Simulation summary

Within HSE, a Si dangling bond (backed by two Si and one O) with added Br near the interface of HfO2/SiO2 on Si(001) (0.5 Å into the Si from interface 4, the lower (001) face of Si against SiO2) (remark: one site in one model; shallow levels aren't counted; a lower structure may be missing; its depth differs with its charge) is found to have a q for all EF within the Si band gap of 0.00 e.
Within HISS, hydrogen interstitial in a-Ga2O3 (remark: a learned potential made the glass; the activation energy is too high, to judge by measurements) is found to have a standard deviation among samples of the long-range migration barrier measured from the deepest site, charge +1 of 0.21 eV.
Within harmonic transition-state theory on RPBE//rev-vdW-DF2, HCN* dissociation to CN* and H* on the Al/Co-terminated CoAl(110) surface at a preadsorbed Al coverage of 14.3 nm⁻² (supercell area of 0.91 nm²) is found to have a log10 of the forward rate constant in s⁻¹ at 200 °C of 1.6, a log10 of the forward rate constant in s⁻¹ at 300 °C of 3.8, a log10 of the forward rate constant in s⁻¹ at 400 °C of 5.3, a log10 of the site-normalized backward rate constant in s⁻¹ at unit coverages, 300 °C of -2.4 and a log10 of the reaction probability per gas-surface collision at 300 °C of -5.1.
Within RPBE on r2SCAN geometries, a Ge atom occupying a Mo lattice site (Ge_Mo) in molybdenum mononitride (MoN) (Pnma, no. 62) (remark: not checked against measurements; the perfect host can distort, which makes this less sure) is found to have a Ge impurity formation energy, referenced to bulk Ge and bulk Mo of 3.33 eV.
Vacancy-assisted vanadium migration in dinickel silicide (Ni2Si) (Pnma, no. 62) (at a Ni lattice site with a paired Ni vacancy, cell axes ordered b < a < c) was studied in r²SCAN (remark: not checked against measurements), where its binding energy of the solute–vacancy pair (positive values mean binding) equals 0.19 eV.
Within r2SCAN ΔSCF on HSE06 geometries, an N atom (bonded to 2 Si at 1.62 to 1.65 Å with an angle of 132°; 3.8 Å from the defect's centre; 2.6 Å into the amorphous Si3N4 from the interface) at a Si dangling bond (backed by two N and one O) with As in place of the Si (charge -2; at the interface) in a stack of SiO2 on Si3N4 (remark: atoms' shifts narrowly missed their lab check; one small model of the interface) is found to have a N 1s BE shift (reference: mean peak position inside the amorphous Si3N4, defect absent) of -2.81 eV.
Within r2SCAN+rVV10, BCl3 on unpassivated NiO(100) (molecular adsorbate, areal density 0.73 nm⁻²) (remark: no Hubbard U) is found to have a net Bader charge of the adsorbate of 0.10 e, a vacuum level shift ΔE_vac due to adsorption of 0.66 eV and an unsigned net spin moment of the adsorbate by Hirshfeld population analysis of 0.05 μ_B.
CH3CHCH2NCH3 adsorbed on Al/Cu-terminated θ-CuAl2(101) was studied in rev-vdW-DF2 (remark: this method missed its lab check; the surface itself rearranges), where its E_form (ref. CH4(g), NH3(g), H2(g)) equals 2.73 eV.
The recoil ejection of AlF from the surface of reconstructed OH-terminated amorphous Al2O3 surface after OH-to-F exchange at 3.6 nm⁻² (outward-normal kick to the whole AlF group incl. shared ligands, 4 Al-O and 1 F-Al bonds to the surface, Al 2.39 Å below the highest atom, 1.11 nm² cell, 0 K, one trajectory, 28.56 eV recoil) was studied in r2SCAN molecular dynamics (remark: a learned potential made the glass), where its largest displacement of any substrate atom when the AlF fragment breaks free of the surface equals 2.27 Å.
gaseous RuF(CO) (name: carbonylfluororuthenium) was studied in binary-encounter-Bethe (BEB) theory on Hartree-Fock orbitals with an ωB97M-V threshold (remark: not checked against measurements; its ionization threshold is unsure), where its total electron impact ionisation cross-section at 10 eV equals 0.0433 Å² and its total electron impact ionisation cross-section at 12 eV equals 0.306 Å².
Within harmonic transition-state theory on rev-vdW-DF2, MoF6* → MoF5* + F* on the Mo/Si-terminated (110) surface of tetragonal MoSi2 (remark: this method missed its lab check on barriers; DFT didn't follow the whole path) is found to have a log10 of the forward rate constant in s⁻¹ at 200 °C of 10.9, a log10 of the forward rate constant in s⁻¹ at 300 °C of 11.2, a log10 of the forward rate constant in s⁻¹ at 400 °C of 11.4, a log10 of the site-normalized backward rate constant in s⁻¹ at unit coverages, 300 °C of -3.8 and a log10 of the reaction probability per gas-surface collision at 300 °C of 0.0.
AlH(CH3)Cl + HCl → AlHCl2 + CH4 (gas-phase protonolysis) was studied in CCSD(T)//ωB97X-D3(BJ), where its heat of reaction ΔH at 298 K equals -154.8 kJ mol⁻¹.
CH2 on N's site in free-standing monolayer h-BN was studied in rev-vdW-DF2 (remark: the same atoms are lower as another defect; not checked against measurements), where its formation energy when neutral (from graphite, H2 gas and N2 gas) equals 4.72 eV.
One He atom in glassy GeO2 (energetically preferred site in one glass model, centered 3.26 Å from the nearest atom of the unperturbed network, closest approach He–O at 3.26 Å, guest at rest) was studied in r2SCAN+rVV10 (remark: a learned potential made the glass), where its highest harmonic frequency of the guest (host atoms fixed) equals 60 cm^-1.
Within r²SCAN, As_Se at the Zn core of the 30° Shockley partial dislocation in zinc selenide (ZnSe) (F-43m, no. 216) (Burgers vector 1/6⟨112⟩, line along ⟨110⟩, glide plane (111), core structure: glide set, unreconstructed, one defect per 16.0 Å of line) (remark: not checked against measurements) is found to have a charge transition level ε(0/-1) in the bulk, relative to the VBM of 0.28 eV.
Within r²SCAN, Y- and V-codoped o-HfO2 (Pca2₁), Y at 6.25% and V at 6.25% of the cation sublattice (mechanically free, single Hf28Y2V2O64 SQS, monodomain, long axis as 1, polarization as 3, sign of P taken from the fluorite reference) (remark: not checked against measurements) is found to have an e31 of -3.58 C m⁻², an e32 of -2.37 C m⁻², an e15 of -0.66 C m⁻² and an e24 of 0.69 C m⁻².